Calculated properties

Compound, Space group, Method, ΔHf [eV/atom]
Na2VBr2Cl2, Cmmm, r²SCAN+U, -1.7
NiFeSiO4, Imma, r²SCAN+U, -2.1